Simulation summary

| Compound | Symmetry | Functional | Electronic density of states near the Fermi level (within about 0.2 eV) [states/eV per atom] |
|---|---|---|---|
| cubic Zr<sub>6</sub>In<sub>2</sub>N | Fm-3m | HISS | 0.860 |